Computed values

When the recoil ejection of HfF4 from the surface of reconstructed clean m-HfO2(001) surface, subsequently with O exchanged for 2 F (5.7 per nm²) (kick along the outward normal to the group HfF4 as a whole with ligands that it shared with its neighbours, which has 3 Hf-O and 3 F-Hf bonds to the surface and whose Hf lies 1.69 Å below the highest atom, 1.06 nm² cell at 0 K, one trajectory after a recoil of 11.91 eV) is calculated with r²SCAN molecular dynamics (remark: may be off, as the trajectory didn't conserve energy well), the attractive force drawing HfF4 back to the surface after 209.25 fs is 0.60 eV/Å.